Computed values

polar orthorhombic (Pca21) Hf0.25Zr0.75O2 with Ce on 6.25% of the cation sites, stress-free, one Zr23Hf7Ce2O64 SQS, monodomain, 1 = long axis, 3 = polarization direction with fluorite as the nonpolar reference by r2SCAN+rVV10 (remark: not checked against measurements) → piezo coefficient d33 -2.9 pm/V, piezo coefficient d31 -2.3 pm/V, piezo coefficient d32 -2.8 pm/V, piezo coefficient d15 -2.4 pm/V, piezo coefficient d24 8.0 pm/V, effective piezoelectric coefficient d33,f of a clamped film along c -4.62 pm/V
Y–Ce co-doped polar o-phase HfO2 (Pca2_1) with Y on 12.5% and Ce on 6.25% of cation sites, compensated by vacancies on 3.12% of O sites, stress-free, one Hf26Y4Ce2O62 SQS, monodomain, 1 = long axis, 3 = polarization direction with fluorite as the nonpolar reference by DFT-r2SCAN (remark: not checked against measurements; the polar phase is strongly distorted) → piezo coefficient d33 -1.0 pm/V, piezo coefficient d31 1.8 pm/V, piezo coefficient d32 -1.7 pm/V, piezo coefficient d15 3.1 pm/V, piezo coefficient d24 9.8 pm/V, effective piezoelectric coefficient d33,f of a clamped film along c -1.11 pm/V
wz-AlN:Li,Si with 4.17% Li and 8.33% Si as percentages of all cation sites, unstressed single-domain crystal, disorder represented by a single Al42Si4Li2N48 quasirandom cell by DFT-HSE06 (remark: the same calculation in r2SCAN+rVV10 missed its lab check) → piezo coefficient d33 5.3 pm/V, piezo coefficient d31 -2.2 pm/V, piezo coefficient d15 -2.5 pm/V, effective piezoelectric coefficient d33,f of a clamped film along c 4.07 pm/V
polar orthorhombic (Pca21) Hf0.5Zr0.5O2 with Sr on 6.25% of the cation sites and compensating vacancies on 3.12% of the O sites, stress-free, one Hf15Zr15Sr2O62 SQS, monodomain, 1 = long axis, 3 = polarization direction with fluorite as the nonpolar reference by DFT-HSE06 (remark: not checked against measurements) → piezo coefficient d33 -1.6 pm/V, piezo coefficient d31 -2.7 pm/V, piezo coefficient d32 -3.5 pm/V, piezo coefficient d15 -6.7 pm/V, piezo coefficient d24 4.9 pm/V, effective piezoelectric coefficient d33,f of a clamped film along c -3.42 pm/V
wz-AlN:Zn,Si with 25% Zn and 25% Si as percentages of all cation sites, unstressed single-domain crystal, disorder represented by a single Al24Zn12Si12N48 quasirandom cell by DFT-HSE06 (remark: the same calculation in r2SCAN+rVV10 missed its lab check) → piezo coefficient d33 3.7 pm/V, piezo coefficient d31 -1.7 pm/V, piezo coefficient d15 -2.8 pm/V, effective piezoelectric coefficient d33,f of a clamped film along c 2.82 pm/V
wurtzite GaN doped with 25% Gd on the cation sites, unstressed single-domain crystal, disorder represented by a single Ga36Gd12N48 quasirandom cell by DFT-PBEsol (remark: the same calculation in r2SCAN+rVV10 missed its lab check) → piezo coefficient d33 10.5 pm/V, piezo coefficient d31 -4.8 pm/V, piezo coefficient d15 -5.3 pm/V, effective piezoelectric coefficient d33,f of a clamped film along c 6.06 pm/V
wz-AlN:Ca,Ge with 16.7% Ca and 16.7% Ge as percentages of all cation sites, unstressed single-domain crystal, disorder represented by a single Al32Ca8Ge8N48 quasirandom cell by DFT-PBEsol (remark: the same calculation in r2SCAN+rVV10 missed its lab check) → piezo coefficient d33 6.8 pm/V, piezo coefficient d31 -3.1 pm/V, piezo coefficient d15 -4.7 pm/V, effective piezoelectric coefficient d33,f of a clamped film along c 4.55 pm/V
polar orthorhombic (Pca21) HfO2 with Cr on 12.5% of the cation sites and compensating vacancies on 3.12% of the O sites, stress-free, one Hf28Cr4O62 SQS, monodomain, 1 = long axis, 3 = polarization direction with fluorite as the nonpolar reference by DFT-PBEsol (remark: not checked against measurements) → piezo coefficient d33 -1.6 pm/V, piezo coefficient d31 -1.7 pm/V, piezo coefficient d32 -1.9 pm/V, piezo coefficient d15 -2.2 pm/V, piezo coefficient d24 6.9 pm/V, effective piezoelectric coefficient d33,f of a clamped film along c -2.78 pm/V
Ga–Sc co-doped polar o-phase Hf0.5Zr0.5O2 (Pca2_1) with Ga on 6.25% and Sc on 6.25% of cation sites, compensated by vacancies on 3.12% of O sites, stress-free, one Hf14Zr14Ga2Sc2O62 SQS, monodomain, 1 = long axis, 3 = polarization direction with fluorite as the nonpolar reference by r2SCAN+rVV10 (remark: not checked against measurements; a more distorted form of the stress-free polar phase is lower) → piezo coefficient d33 -2.9 pm/V, piezo coefficient d31 -4.7 pm/V, piezo coefficient d32 -2.2 pm/V, piezo coefficient d15 -3.6 pm/V, piezo coefficient d24 7.0 pm/V, effective piezoelectric coefficient d33,f of a clamped film along c -4.84 pm/V
polar orthorhombic (Pca21) ZrO2 with B on 12.5% of the cation sites and compensating vacancies on 3.12% of the O sites, stress-free, one Zr28B4O62 SQS, monodomain, 1 = long axis, 3 = polarization direction with fluorite as the nonpolar reference by DFT-PBEsol (remark: not checked against measurements; the polar phase is strongly distorted) → piezo coefficient d33 -1.4 pm/V, piezo coefficient d31 -2.3 pm/V, piezo coefficient d32 -1.1 pm/V, piezo coefficient d15 -3.2 pm/V, piezo coefficient d24 7.8 pm/V, effective piezoelectric coefficient d33,f of a clamped film along c -2.40 pm/V
wurtzite GaN with Ca on 12.5% of the cation sites and Hf on 12.5% of the cation sites, stress-free, one quasi-random Ga36Ca6Hf6N48 cell, single domain by DFT-PBEsol (remark: the same calculation in r2SCAN+rVV10 missed its lab check) → piezo coefficient d33 8.9 pm/V, piezo coefficient d31 -3.7 pm/V, piezo coefficient d15 -3.8 pm/V, effective piezoelectric coefficient d33,f of a clamped film along c 5.62 pm/V
wurtzite GaN with Mg on 8.33% of the cation sites and Hf on 8.33% of the cation sites, stress-free, one quasi-random Ga40Mg4Hf4N48 cell, single domain by DFT-HSE06 (remark: the same calculation in r2SCAN+rVV10 missed its lab check) → piezo coefficient d33 5.3 pm/V, piezo coefficient d31 -2.2 pm/V, piezo coefficient d15 -3.1 pm/V, effective piezoelectric coefficient d33,f of a clamped film along c 3.82 pm/V